crystal; symmetry; system; functional; result; observed
In₃AlO₆; R3̄, no. 148; cadmium-for-aluminum substitution (site 1 of 2), sublattice concentration 1/4; r2SCAN; "lattice constant a 8.933 Å; lattice constant c 10.69 Å; mean distance from the doped site to its 6 nearest neighbours 2.182 Å; change in volume per atom 3.668 %"; -
NiTa₂Se₆; -; bismuth-for-selenium substitution (site 2 of 3) in a sheet, sublattice concentration 1/18; r2SCAN; "lattice constant a 3.403 Å; lattice constant b 18.59 Å; height between the outermost atoms 3.812 Å; mean distance from the doped site to its 3 nearest neighbours 2.871 Å; change in area per atom -0.006 %"; -
A15 V₃Sn; -; molybdenum-for-vanadium substitution, with 8.33% molybdenum; r2SCAN; "lattice constant a 4.948 Å; mean distance from the doped site to its 14 nearest neighbours 2.877 Å; change in volume per atom 0.762 %"; -
PtSnSe; Pca21; -; PBEsol; "lattice constant a 6.275 Å; lattice constant b 6.283 Å; lattice constant c 6.252 Å; density 10.58 g/cm³; mean distance to the nearest neighbour 2.591 Å; shortest distance between two atoms 2.570 Å"; -
CaLu₂O₄; Cmcm, no. 63; -; r2SCAN; "lattice constant a 3.241 Å; lattice constant b 10.78 Å; lattice constant c 10.77 Å; density 8.014 g/cm³; mean distance to the nearest neighbour 2.213 Å; mean distance from Lu to its 6 nearest neighbours 2.245 Å"; CaLu2O4 (CaFe2O4 type, Pnma): density = 8.09 g/cm³ (single crystal, X-ray diffraction)
epsilon-InSe; -; cadmium-for-selenium substitution (site 1 of 2), sublattice concentration 1/16; r²SCAN+D3(BJ); "lattice constant a 4.038 Å; lattice constant c 16.57 Å; mean distance from the doped site to its 3 nearest neighbours 2.906 Å; change in volume per atom -1.095 %"; -
Ca3Mg8La; R3m; Mn substituting for Mg (site 1 of 4), 1 in 32; PBEsol; "lattice constant a 6.141 Å; lattice constant c 30.09 Å; mean distance from the doped site to its 6 nearest neighbours 2.984 Å; change in volume per atom -0.930 %"; -
TaIrAl; P-62m; -; r2SCAN; "lattice constant a 7.432 Å; lattice constant c 2.921 Å; density 14.27 g/cm³; mean distance to the nearest neighbour 2.664 Å; shortest distance between two atoms 2.590 Å"; -
CaCu₂O₃; Pmmn, no. 59; germanium-for-copper substitution, sublattice concentration 1/16; r2SCAN; "lattice constant a 4.236 Å; lattice constant b 9.832 Å; lattice constant c 3.569 Å; mean distance from the doped site to its 4 nearest neighbours 1.846 Å; change in volume per atom 1.476 %"; -
ScZr₄; C2/m, no. 12; -; r2SCAN; "lattice constant a 10.17 Å; lattice constant b 4.516 Å; lattice constant c 7.199 Å"; -
CaSn₂O₄; Imma, no. 74; -; r2SCAN; "lattice constant a 6.242 Å; lattice constant b 7.549 Å; lattice constant c 9.138 Å"; -
Ga4Al4As7Sb; Cm; -; r2SCAN; "lattice constant a 26.54 Å; lattice constant b 4.057 Å; lattice constant c 7.024 Å"; -